O vacancy with added Cl near the amorphous Al2O3/amorphous InGa3Zn2O8 interface, at a depth of 0.3 Å in amorphous InGa3Zn2O8 from interface 1 by DFT (r2SCAN) (remark: one site in one model; shallow levels aren't counted) → stable charge across the gap of amorphous InGa3Zn2O8 1 e
an O vacancy with added H near the interface of amorphous HfO2 on amorphous InGa3Zn2O8, 0.2 Å into the amorphous HfO2 from interface 1 by TASK (remark: one site in one model; shallow levels aren't counted; the passivant doesn't stay bonded at the defect; its depth differs with its charge) → stable charge across the gap of amorphous InGa3Zn2O8 3 e